monoclinic P21/c Hf0.75Zr0.25O2 with 12.5% cation-site Sc doping and 3.12% of O sites vacant for charge compensation, stress-free, Hf21Zr7Sc4O62 SQS supercell, one configuration / HSE06 hybrid DFT (remark: not checked against measurements) / mean electronic dielectric constant 4.24
tetragonal (P42/nmc) Hf0.25Zr0.75O2 with La on 12.5% of the cation sites and compensating vacancies on 3.12% of the O sites, stress-free, one quasi-random Zr21Hf7La4O62 cell / HSE06 hybrid DFT (remark: not checked against measurements; the tetragonal cell is distorted, and is tetragonal only on average) / mean electronic dielectric constant 4.56
tetragonal (P42/nmc) ZrO2 with Y on 6.25% of the cation sites and V on 6.25% of the cation sites, stress-free, one quasi-random Zr28Y2V2O64 cell / DFT (PBEsol) (remark: not checked against measurements) / mean electronic dielectric constant 5.60
(Ba, Ta) co-doped monoclinic ZrO2 (P21/c) with 6.25% Ba and 12.5% Ta on the cation sites, stress-free, Zr26Ta4Ba2O64 SQS supercell, one configuration / DFT (PBEsol) (remark: not checked against measurements) / mean electronic dielectric constant 5.38
ZrO2 in the tetragonal P42/nmc phase with 6.25% germanium and 6.25% tin substitution on the cation sublattice, stress-free, Zr28Ge2Sn2O64 SQS supercell, one configuration / HSE06 hybrid DFT (remark: not checked against measurements; the tetragonal cell is distorted, and is tetragonal only on average; the cell is held, and may deform if free) / mean electronic dielectric constant 4.58
tetragonal (P42/nmc) Hf0.25Zr0.75O2 doped with 6.25 at.% Si (cation basis), stress-free, Zr23Hf7Si2O64 SQS supercell, one configuration / DFT (PBEsol) (remark: not checked against measurements; the tetragonal cell is distorted, and is tetragonal only on average) / mean electronic dielectric constant 5.34
tetragonal (P42/nmc) HfO2 with Y on 3.12% of the cation sites and H on 1.56% of the anion sites, stress-free, one quasi-random Hf31YO63H cell / r2SCAN+rVV10 (remark: not checked against measurements) / mean electronic dielectric constant 4.75
monoclinic (P21/c) ZrO2 with N on 1.56% of the anion sites and H on 1.56% of the anion sites, stress-free, Zr32O62NH cell / r2SCAN+rVV10 (remark: not checked against measurements) / mean electronic dielectric constant 4.95
HfO2:(Si,Ce) in the polar Pca2₁ phase, on 3.12% and 3.12% of cation sites respectively, stress-free, Hf30SiCeO64 SQS supercell, one configuration / r2SCAN meta-GGA (remark: not checked against measurements) / mean electronic dielectric constant 4.74
ZrO2 (polar orthorhombic Pca2₁) doped with Tb on 18.8% of the cation sublattice and charge-balanced by vacancies on 4.69% of O sites, stress-free, Zr26Tb6O61 SQS supercell, one configuration / r2SCAN meta-GGA (remark: not checked against measurements; the polar phase is strongly distorted; a more distorted form of the stress-free polar phase is lower) / mean electronic dielectric constant 4.81
La/Cl co-substituted polar orthorhombic Hf0.5Zr0.5O2, La at 6.25% of the cation sublattice and Cl at 3.12% of the anion sublattice, stress-free, Hf15Zr15La2O62Cl2 SQS supercell, one configuration / r2SCAN+rVV10 (remark: not checked against measurements) / mean electronic dielectric constant 4.93
Hf0.5Zr0.5O2:(Zn,W) in the polar Pca2₁ phase, on 6.25% and 6.25% of cation sites respectively, stress-free, Hf14Zr14Zn2W2O64 SQS supercell, one configuration / DFT (PBEsol) (remark: not checked against measurements) / mean electronic dielectric constant 5.49
tetragonal (P42/nmc) HfO2 with Li on 6.25% of the cation sites and compensating vacancies on 4.69% of the O sites, stress-free, one quasi-random Hf30Li2O61 cell / DFT (PBEsol) (remark: not checked against measurements; the tetragonal cell is distorted, and is tetragonal only on average) / mean electronic dielectric constant 4.94
tetragonal (P42/nmc) HfO2 with Al on 3.12% of the cation sites and H on 1.56% of the anion sites, stress-free, one quasi-random Hf31AlO63H cell / r2SCAN+rVV10 (remark: not checked against measurements; the tetragonal cell is distorted, and is tetragonal only on average) / mean electronic dielectric constant 4.67
ZrO2:(Sc,Mo) in the polar Pca2₁ phase, on 12.5% and 6.25% of cation sites respectively, stress-free, Zr26Sc4Mo2O64 SQS supercell, one configuration / r2SCAN+rVV10 (remark: not checked against measurements) / mean electronic dielectric constant 5.20
nitrogen- and fluorine-codoped monoclinic Hf0.5Zr0.5O2, space group P21/c, with N on 3.12% and F on 3.12% of anion sites, stress-free, Hf16Zr16O60N2F2 SQS supercell, one configuration / DFT-LDA (remark: not checked against measurements) / mean electronic dielectric constant 5.17
tetragonal (P42/nmc) HfO2 with Tb on 6.25% of the cation sites and compensating vacancies on 1.56% of the O sites, stress-free, one quasi-random Hf30Tb2O63 cell / r2SCAN meta-GGA (remark: not checked against measurements; the tetragonal cell is distorted, and is tetragonal only on average; the atoms moved further after the cell was relaxed, which leaves some stress) / mean electronic dielectric constant 4.66
Si-doped m-Hf0.75Zr0.25O2 (P21/c), 3.12 cat% Si, stress-free, Hf23Zr8SiO64 SQS supercell, one configuration / DFT (PBEsol) (remark: not checked against measurements) / mean electronic dielectric constant 5.00
m-ZrO2 (space group P21/c) with substitutional Sc at 3.12% of cation sites and H at 1.56% of anion sites, stress-free, Zr31ScO63H SQS supercell, one configuration / DFT-LDA (remark: not checked against measurements) / mean electronic dielectric constant 5.29
monoclinic (P21/c) Hf0.25Zr0.75O2 with Gd on 6.25% of the cation sites and compensating vacancies on 1.56% of the O sites, stress-free, one quasi-random Zr23Hf7Gd2O63 cell / r2SCAN+rVV10 (remark: not checked against measurements) / mean electronic dielectric constant 4.73
polar orthorhombic (Pca21) Hf0.5Zr0.5O2 with Sr on 6.25% of the cation sites and Nb on 12.5% of the cation sites, stress-free, one quasi-random Hf13Zr13Nb4Sr2O64 cell / DFT (PBEsol) (remark: not checked against measurements) / mean electronic dielectric constant 5.47
tetragonal (P42/nmc) Hf0.5Zr0.5O2 with C on 1.56% of the anion sites and compensating vacancies on 1.56% of the O sites, stress-free, one quasi-random Hf16Zr16CO62 cell / r2SCAN meta-GGA (remark: not checked against measurements; the tetragonal cell is distorted, and is tetragonal only on average; the cell is held, and may deform if free) / mean electronic dielectric constant 5.02
Pca2_1 HfO2:(Al,Sc) with 3.12% Al and 3.12% Sc on the cation sublattice and 1.56% charge-compensating V_O on the O sublattice, stress-free, Hf30AlScO63 SQS supercell, one configuration / DFT-LDA (remark: not checked against measurements) / mean electronic dielectric constant 5.09
polar orthorhombic (Pca21) HfO2 with La on 12.5% of the cation sites and compensating vacancies on 3.12% of the O sites, with the dopants filling adjacent cation planes in turn, normal to the polar phase's c axis, stress-free, Hf28La4O62 cell / DFT-LDA (remark: not checked against measurements; the polar phase is strongly distorted) / mean electronic dielectric constant 5.11